Computed values

When La3ScO6 (R-3) is calculated with DD-RSH-CAM with spin-orbit coupling, the theoretical excess of the least direct gap over the band gap by DD-RSH-CAM is 0.00 eV. When Rb4OBr2 (I4/mmm) is calculated with DD-RSH-CAM with spin-orbit coupling, the theoretical excess of the least direct gap over the band gap by DD-RSH-CAM is 0.00 eV. When β-indium(II) selenide (P63/mmc) is calculated with DD-RSH-CAM with spin-orbit coupling, the theoretical excess of the least direct gap over the band gap by DD-RSH-CAM is 0.00 eV.